Calculated properties

With AM05, we obtain for SnCSi3 (space group Cm) (remark: doubtful: it includes the strain energy of another functional's geometry) an energy of mixing from Sn2Si3 and C2Si3 in the Cm structure of 20.45 meV/atom.